Computed values

Formula	Symmetry	Functional	Mean atomic volume [Å³/atom]
ordered Ta0.75Nb0.25W	I4mm	MS0	16.5